Relaxed structures from a DFT study of a free-standing (101) film of 6 cation layers cut from rutile (P42/mnm) TiO2; 2×1 cell, with 2 HCl taken up on each face per 50 Å² cell

They can include metastable forms, forms that only their symmetry keeps from distorting, and reference structures, such as a clean host or a free molecule. Many lattices were held, and may come from another functional. Learned potentials proposed many of the starting structures, and made any amorphous part.

A film (4 Cl, 4 H, 48 O and 24 Ti atoms), relaxed in r2SCAN+rVV10:
80
Lattice="9.1678 0 0 0 5.4515 0 0 0 30.8" pbc="T T F"
Cl 1.019 2.623 6.986
Cl 5.885 5.354 6.988
H 4.207 0.581 7.829
H 2.701 3.306 7.822
O 3.3 3.784 8.447
O 3.607 1.057 8.455
O 8.304 0.872 8.614
O 7.765 3.598 8.616
Ti 9.103 2.392 9.007
Ti 6.966 5.119 9.011
Ti 4.516 2.511 9.461
Ti 2.389 5.23 9.46
O 5.964 1.391 9.943
O 0.941 4.11 9.94
O 1.471 1.365 9.952
O 5.432 4.097 9.955
O 8.345 2.5 10.963
O 3.686 2.597 11.01
O 7.723 5.229 10.962
O 3.212 5.32 11.014
Ti 6.922 1.382 11.585
Ti 9.123 4.098 11.57
Ti 2.144 1.461 11.77
Ti 4.772 4.191 11.783
O 0.87 0.246 12.432
O 6.032 2.972 12.437
O 5.499 0.279 12.476
O 1.406 3.001 12.475
O 3.173 1.45 13.428
O 7.775 1.432 13.428
O 3.73 4.176 13.436
O 8.294 4.155 13.422
Ti 9.126 0.225 14.147
Ti 2.36 3.017 14.203
Ti 6.939 2.952 14.201
Ti 4.556 0.292 14.258
O 0.913 1.833 14.931
O 5.485 1.848 14.939
O 1.411 4.565 14.931
O 5.994 4.567 14.939
O 3.695 0.341 15.923
O 8.287 0.324 15.906
O 3.201 3.062 15.917
O 7.78 3.054 15.912
Ti 0.067 1.874 16.603
Ti 6.856 4.656 16.636
Ti 4.632 1.939 16.696
Ti 2.235 4.608 16.661
O 1.418 0.707 17.431
O 5.997 0.732 17.428
O 0.892 3.431 17.42
O 5.486 3.46 17.437
O 3.715 1.934 18.399
O 8.267 1.898 18.372
O 3.21 4.626 18.373
O 7.766 4.659 18.394
Ti 2.471 0.7 19.111
Ti 8.998 3.422 19.093
Ti 6.842 0.775 19.227
Ti 4.666 3.51 19.251
O 1.362 2.259 19.885
O 6.018 2.353 19.892
O 0.956 4.982 19.887
O 5.465 5.083 19.891
O 3.213 0.826 20.856
O 7.848 0.801 20.898
O 3.632 3.533 20.903
O 8.27 3.545 20.851
Ti 2.25 2.407 21.407
Ti 0.06 5.126 21.404
Ti 6.806 2.478 21.84
Ti 4.681 5.206 21.847
O 5.501 1.268 22.263
O 5.985 3.993 22.259
O 1.169 0.919 22.429
O 1.141 3.645 22.435
H 1.776 0.427 23.029
H 0.533 3.152 23.034
Cl 7.961 2.261 23.811
Cl 3.521 4.99 23.814

A film (4 Cl, 4 H, 48 O and 24 Ti atoms), relaxed in r2SCAN+rVV10:
80
Lattice="9.1678 0 0 0 5.4515 0 0 0 30.8" pbc="T T F"
Cl 1.327 0 7.01
Cl 5.554 2.666 6.978
H 3.704 0.888 7.494
H 7.293 3.307 7.77
O 7.899 3.769 8.395
O 3.751 0.86 8.461
O 8.121 1.091 8.524
O 3.142 3.587 8.583
Ti 2.244 5.07 9.039
Ti 4.553 2.568 9.091
Ti 9.044 2.393 9.341
Ti 7.062 5.286 9.36
O 1.408 1.39 9.904
O 0.837 4.108 9.922
O 5.513 4.068 9.877
O 5.965 1.315 9.972
O 3.744 2.54 10.925
O 8.248 2.566 10.948
O 3.186 5.267 10.866
O 7.787 5.306 10.973
Ti 2.359 1.373 11.536
Ti 4.589 4.154 11.598
Ti 6.709 1.459 11.712
Ti 0.13 4.13 11.708
O 0.913 0.235 12.415
O 5.457 0.226 12.425
O 1.423 2.944 12.394
O 5.977 2.991 12.436
O 3.19 1.424 13.379
O 7.757 1.441 13.4
O 3.69 4.156 13.37
O 8.295 4.163 13.392
Ti 9.129 0.29 14.117
Ti 2.347 2.947 14.107
Ti 4.533 0.237 14.197
Ti 6.925 3.003 14.216
O 0.901 1.823 14.887
O 5.479 1.823 14.899
O 1.402 4.544 14.885
O 5.985 4.555 14.906
O 3.691 0.315 15.88
O 8.283 0.313 15.875
O 3.187 3.034 15.865
O 7.775 3.045 15.884
Ti 0.051 1.847 16.602
Ti 4.642 1.937 16.626
Ti 2.241 4.578 16.555
Ti 6.837 4.665 16.652
O 1.427 0.705 17.375
O 5.995 0.729 17.389
O 0.871 3.43 17.377
O 5.474 3.453 17.384
O 8.274 1.878 18.337
O 3.196 4.601 18.334
O 3.732 1.909 18.373
O 7.738 4.636 18.377
Ti 2.469 0.686 19.028
Ti 9.011 3.421 19.036
Ti 6.822 0.782 19.239
Ti 4.622 3.504 19.226
O 1.388 2.287 19.796
O 6.044 2.382 19.848
O 0.913 5.013 19.797
O 5.421 5.104 19.848
O 3.13 0.786 20.854
O 7.804 0.768 20.87
O 3.661 3.494 20.869
O 8.337 3.514 20.856
Ti 2.213 2.373 21.347
Ti 0.085 5.101 21.349
Ti 6.801 2.491 21.801
Ti 4.663 5.215 21.802
O 5.462 1.284 22.194
O 6.002 4.011 22.197
O 0.995 1.097 22.357
O 1.301 3.822 22.358
H 0.397 1.576 22.982
H 1.9 4.299 22.984
Cl 7.884 2.254 23.822
Cl 3.579 4.983 23.822
